Simulation summary

We ran MACE-MPA-0 (machine-learned potential) on C2SiTi (P-4m2, no. 115) and found that its elastic stiffness c44 is 79.63 GPa, its Poisson's ratio (Hill) is 0.340, its polycrystalline longitudinal elastic wave velocity vl is 8.417 km/s, its isotropic aggregate VS is 4.144 km/s and its elastic-constant Debye temperature TD is 608.3 K. When a K_Cs center (14-fold site) in Cs3H5Pt (P4/mbm, no. 127) (substituted fraction x = 1/12) is calculated with PBEsol, the substitutional energy is 0.28 eV. We ran r²SCAN on a neutral Cs vacancy in CsCrTe2 (R3m) (28-atom cell) and found that its total magnetic moment per cell is 20 Bohr magnetons and its maximum local spin moment is 3.425 Bohr magnetons. We ran r²SCAN on AsBr2Ca4P (P2/m, no. 10) and found that its lattice parameter a is 7.403 Å, its unit-cell parameter b is 4.273 Å and its unit-cell parameter c is 7.455 Å. We ran PET-OMAD-S (machine-learned potential) on Au2Mg4Pd(0001) (R-3m, no. 166) (d_slab = 21.9 Å) and found that its surface energy σ is 0.80 J/m2. We ran HSEsol on IrNaS2 (P-3m1, no. 164) and found that its calculated smallest valence-to-conduction band gap at the same k-point is 2.340 eV and its hole effective mass mh* harmonically averaged over directions is 0.920 m_0. When a (10-11)-oriented slab of CoPt4 (~7 Å slab cut parallel to the {733} planes of the cubic parent structure) is calculated with PBEsol, the lattice parameter a is 2.723 Å, the unit-cell parameter b is 22.32 Å, the average nearest-neighbor distance is 2.579 Å and the thickness between the outermost atoms is 6.558 Å. We ran HSE06 on the (001) surface of BaIrAs2 (Cmcm) (11.3 Å film) and found that its calculated energy gap is 0.00 eV. When a two-dimensional structure of S6Sn2Ti (R-3, no. 148) (2L) is calculated with HSE06+D3 (remark: doubtful: the cells may differ in a second way, such as a distortion that only some of them made, so their differences needn't come from the stated change), the E_vac − E_CBM is 5.97 eV. We ran HSE06 on the (100) surface of Cu2InGaSe2Te2 (C2) (8.8 Å film) and found that its surface energy σ is 0.60 J/m2. When a neutral S_i center in In5S2SeTe2 (C2/m, no. 12) (supercell of 30 atoms) is calculated with r2SCAN+SOC, the DOS near EF (about ±0.4 eV) is 0.318 states/eV per atom. We ran r²SCAN on a neutral Mg vacancy (6-fold site) in Mg3ZnSn2O8 (Imm2) (28-atom cell) and found that its total magnetic moment per cell is 2 Bohr magnetons and its maximum local spin moment is 0.472 Bohr magnetons. When the (100) surface of Rb2NaMnF6 (I4/mmm) (5.9 Å film) is calculated with PBEsol, the ionisation energy is 4.62 eV. We ran MACE-MPA-0 (machine-learned potential) on I2RbTl (R3m, no. 160) (remark: without LO-TO splitting) and found that its highest phonon wavenumber at q = 0 (without LO–TO splitting) is 73 cm⁻¹. We ran PET-MAD-S 1.6 (machine-learned potential) on ordered HfAs0.5P0.5 (P63/mmc, no. 194) and found that its heat of formation is -1.35 eV per atom. When a Sn_Sb center in Ca2RaSb2 (P-3m1, no. 164) (substituted fraction x = 1/12) is calculated with DD-r2SCANH (remark: doubtful), the calculated largest gap near EF is 1.052 eV.